Formula  Space group  System  Method  Maximum n-type power factor (direction-averaged, from a model fitted to full matrix elements) [μW/(cm K²)]
BiSbS3  Pnma  -  a model fitted to full electron-phonon transport (PBEsol, on bands fitted to HSE06's, with spin-orbit coupling)  4.1
Cd3BeTe4  I-42m  carriers: electrons  a model fitted to full electron-phonon transport (PBEsol, on bands fitted to HSE06's, with spin-orbit coupling)  8.1
CaSnO3 (calcium stannate)  R-3  carriers: electrons  a model fitted to full electron-phonon transport (PBEsol, on bands fitted to HSE06's)  3.8
alpha-PbO2-type GeO2  Pbcn  carriers: electrons  a model fitted to full electron-phonon transport (PBEsol, on bands fitted to HSE06's)  7.2